Simulation summary

According to r2SCAN+rVV10, isolated Li atom on defective free-standing ML 1H-WSe₂ (one V_Se, upper Se sublayer) (where it lands from above, in a periodic sheet of 80 atoms) has a highest filled level relative to the vacuum (on the atom's side) of -4.48 eV and a lowest empty level relative to the vacuum (on the atom's side) of -3.82 eV.

At the r2SCAN-D4//ωB97X-D3(BJ) level, the gas-phase dissociative ionization e⁻ + HfH(NMe2) → Hf(NMe2)⁺ + H + 2 e⁻ (remark: not checked against measurements; the spin-orbit correction may lower a closed shell slightly too much) shows a thermochemical threshold energy at 0 K of 8.84 eV.

At the rev-vdW-DF2 level, inward diffusion of F at the stepped Mo(321) surface (1.8 F atoms/nm², from its most stable site up to 2.15 Å deep to that 2.15 to 4.3 Å deep) (remark: not checked against measurements; a host atom moved far off its site) shows an overall barrier (without zero-point energy) of 0.84 eV, a zero-point correction to the barrier of 0.01 eV and a rate prefactor (300 °C) of 2.8e+12 s⁻¹.

According to LDA, Gd-Ta co-doped m-HfO₂ (P21/c), 6.25 cat% Gd and 6.25 cat% Ta (stress-free, one quasi-random Hf28Gd2Ta2O64 cell) has a mean static permittivity (at fixed strain) of 18.1, a lowest principal static permittivity (at fixed strain) of 14.6, a middle principal static permittivity (at fixed strain) of 18.9 and a highest principal static permittivity (at fixed strain) of 20.8.

According to r²SCAN, Sb-substituted SnO₂ (P42/mnm, Sn-site dopant fraction x = 4.17%, N_Sb = 1.1×10²¹ cm⁻³) (periodic array of neutral dopants, at the undoped r2SCAN lattice, no spin-orbit coupling) (remark: the same calculation in HSE06 missed its lab check) has an optical effective mass along c (undoped host with as many electrons in rigid bands) of 0.356 m_e and an optical effective mass perpendicular to c (undoped host with as many electrons in rigid bands) of 0.435 m_e.

According to r2SCAN-D4/SMD//B3LYP-D4 with no outer waters, the aqueous conversion of [Bi(C4H4O6)(H2O)5]⁺ (distorted pentagonal bipyramidal, singlet, ligand bound by 1 alcohol O and 1 carboxyl O, protonated at alcohol O and carboxyl O) to [Bi(C4H4O6)(H2O)4]⁺ (octahedral, singlet, ligand bound by 1 alcohol O and 1 carboxyl O, protonated at alcohol O and carboxyl O) (balanced by liquid water; ligand, in any protonation state: L-tartrate) (remark: not checked against measurements) has a standard Gibbs energy change at 25 °C of 2.2 kJ/mol.

According to r2SCAN + T-matrix and Boltzmann transport, Sb_Ga in zinc blende GaAs (charge +2, no free-carrier scattering, 1e20 defects/cm³) (remark: this method missed its lab check on dopants that give free carriers; the defect's scattering is probably a little low; the change in the bonds probably reaches beyond the atoms calculated) has a lattice thermal conductivity at 300 K (with only the defect's force-constant change) of 36.5 W/(m K).

At the PBEsol + Boltzmann transport with a constant mean free path level, Ti5Al2C3 [R-3m] (r2SCAN structure) (remark: not checked against measurements) shows a transverse orbital magnetoresistance Δρ/ρ (averaged over three axes, with field times mean free path at 100 T nm) of 3.0 %, a transverse orbital magnetoresistance Δρ/ρ (averaged over three axes, with field times mean free path at 1000 T nm) of 92 %, a longitudinal orbital magnetoresistance Δρ/ρ (averaged over three axes, with field times mean free path at 100 T nm) of 1.6 % and a longitudinal orbital magnetoresistance Δρ/ρ (averaged over three axes, with field times mean free path at 1000 T nm) of 21 %.

According to r²SCAN, the Σ77 (8-23)[11-2] symmetric tilt grain boundary in bcc W (remark: this method missed its lab check) has a grain boundary energy of 2.844 J/m² and an excess volume per area of 0.32 Å.

According to r2SCAN+rVV10, rutile TiO₂ with 2 Ti replaced by La and 1 by Mo in a supercell of 8 formula units (lowest arrangement found, stress-free, space group P1, the ideal rutile cell's axes a ≤ b) (remark: not checked against measurements; the rutile cell is partly reconstructed; undoped rutile TiO2 comes out much too soft; includes local shifts around the defects) has a mean polar displacement of Ti along a of 0.060 Å, a mean polar displacement of Ti along b of 0.083 Å and a mean polar displacement of Ti along c of 0.246 Å.

According to HSE06-D3(BJ)//r2SCAN+rVV10, the etch step (*N)2SiF2 + HF(g) + NH3(g) → (*N)SiF3 + *NH + NH3(g) (HF breaking the Si-N back bond, with NH3 as the proton's relay; once the site has reacted with 1 HF; the site also has a dative bond to *NH2) on β-Si₃N₄(0001) surface with 6.0 OH groups and 6.0 NH groups per nm² (1.50 nm² cell) (remark: r2SCAN+rVV10 missed its lab check on barriers; a higher saddle may lie on the way; a lower adsorbed state, with the proton already passed, may exist; a lower path may exist; a proton is already shared or passed in the adsorbed state; the saddle covers only a later part of the step; the surface is metastable, as it has a lower form) has an activation barrier (from the adsorbed state) of 1.72 eV.

At the r²SCAN level, WSi₂ (tungsten silicide) [I4/mmm] (C11b structure, in biaxial tension in (001), equal strains in the plane, free along its normal) shows a strain energy (at 12% biaxial strain) of 479.0 meV/atom.

According to PBEsol on HSE06 geometries, V_Si in zinc blende Si₀.₅Ge₀.₅ [F4̄3m] (an ordered alloy, charge +1, spin 1/2, about C3v symmetry, nucleus: Ge with 3 Si at 2.41 Å, with the most spin) (remark: sensitive to the k-mesh) has a net spin on the atom (in its Voronoi cell) of 0.299 electrons.

According to a collision-limit estimate on ωB97M-V//PBE0-D3(BJ), the gas-phase reaction SiI(NMe2)3 → Si(NMe2)3 + I (remark: not checked against measurements) has a log10 of an upper bound on the high-pressure rate constant in s⁻¹ (200 °C) of -20.5, a log10 of an upper bound on the high-pressure rate constant in s⁻¹ (300 °C) of -13.9 and a log10 of an upper bound on the high-pressure rate constant in s⁻¹ (400 °C) of -9.3.

According to PBE0-D3(BJ)//ωB97X-D3(BJ), electron-impact dissociative attachment of SiCl₃I gas forming SiCl₃ and I⁻ (remark: not checked against measurements) has a thermochemical threshold energy at 0 K of 0.08 eV.

According to HSE06, Ge_N in wurtzite AlN (net spin 0 μB at charge +5 and 1 μB at charge +4) (remark: one charge is never the lowest (negative U); an unsure charge correction) has a transition level above valence band (+5/+4) of 1.50 eV and a transition level below conduction band (+5/+4) of 4.09 eV.